Compound  Symmetry  lab value  Functional  Shear modulus μ [GPa]  Young's modulus E [GPa]
Tl2AlGe3SiBO12  I-4, No. 82  -  DFT (r2SCAN)  29  74
half-Heusler LuNiBi  F-43m  -  DFT (r2SCAN)  59  145
LaGa2N3  Cmc21, No. 36  -  DFT (r2SCAN)  61  160
Sc2BiSb  R-3m, No. 166  -  DFT (r2SCAN)  38  96
CoGaAl  Pnma, No. 62  -  DFT (r2SCAN)  69  172
WO2  P21/c, No. 14  -  r²SCAN+U  79  201
CdIn5S8  F-43m, No. 216  -  r²SCAN+rVV10  14  40
AlVO4  P-1, No. 2  -  r²SCAN+rVV10  60  154
Zn3Si2O7  P21, No. 4  -  DFT (r2SCAN)  37  95
Zn(IO3)2  P21, No. 4  -  r²SCAN+rVV10  22  57
alpha-As2Se3  -  As2Se3 (amorphous): shear modulus 7 GPa (solid-like (unrelaxed) modulus of the glass), Young's modulus 17.39 GPa  r²SCAN+rVV10  13  33
MgGa2S4  Fd-3m  -  r²SCAN+rVV10  32  85
Zr3SiC2  P63/mmc  -  DFT (r2SCAN)  121  296
Zr4Pd2N  Fd-3m, No. 227  -  DFT (r2SCAN)  62  165
Ba2HfS4  I4/mmm, No. 139  -  r²SCAN+rVV10  34  86
Si2TeS  P21, No. 4  -  r²SCAN+rVV10  18  45